Compound & Symmetry & Method & Mean longitudinal optical phonon energy ħω_LO [meV] \\
\hline
V2O5 & Fdd2 & r2SCAN & 99 \\